Simulation summary

- TiBiSe2 (space group No. 187), neutral Ti-on-Bi antisite defect, 36 atoms/cell: HSE06 largest spin moment on one atom 1.626 μB
- Mg3MnO4(100) (space group No. 139), 10.6 Å thick layer: HSE12 (remark: not the ground state) largest spin moment on one atom 4.405 μB
- H4MnPO5F (space group No. 2): TASK largest spin moment on one atom 4.681 μB
- MoO2(111) (space group No. 225), 8.5 Å thick layer: HISS largest spin moment on one atom 1.442 μB
- Y2VO5 (space group No. 15): PBEsol largest spin moment on one atom 0.695 μB
- Sr2TiRuO6 (space group Fm-3m): PBEsol largest spin moment on one atom 1.093 μB, Poisson's ratio (Hill average) 0.275, longitudinal speed of sound in a polycrystal 7.409 km/s, transverse speed of sound in a polycrystal 4.130 km/s, elastic Debye temperature 600.9 K
- Li6CoO4 (space group No. 137): r2SCAN+rVV10 largest spin moment on one atom 2.473 μB
- thortveitite-type Mn2As2O7(110), 10.4 Å thick layer: HLE17 (remark: not the ground state) largest spin moment on one atom 4.679 μB